First-principles data

* free-standing (011) slab of polar orthorhombic (Pca21) ZrO$_{2}$ with 4 cation layers, uncapped clean surfaces, c-axis polar, sides named for the polarization inherited from the bulk on cutting: r²SCAN on r²SCAN+rVV10 geometries (remark: not checked against measurements; the film left that phase as it relaxed, and what it became depends on the search) surface excess energy per unit area relative to the parent crystal, averaged over both sides 1.184 J/m2, relative energy with the bulk monoclinic (P21/c) phase set to zero 749.1 meV per cation, vacuum level of the positively polarized surface relative to the negatively polarized surface 0.00 eV
* free-standing (001) slab of polar orthorhombic (Pca21) HfO$_{2}$ with 2 cation layers, 2 × (2 F in place of one O) on each side of the 26 Å² cell, polar c-axis, sides named by the as-cut polarization direction: r²SCAN on r²SCAN+rVV10 geometries (remark: not checked against measurements; the film left that phase as it relaxed, and what it became depends on the search) area-normalized excess energy ΔE/2A (average of both faces, relative to the crystal and free HF and H$_{2}$O at 0 K) -1.597 J/m2, energy with respect to the bulk monoclinic (P21/c) phase and isolated HF and H$_{2}$O molecules at 0 K -1244.5 meV per cation, vacuum level of the positively polarized surface relative to the negatively polarized surface 0.00 eV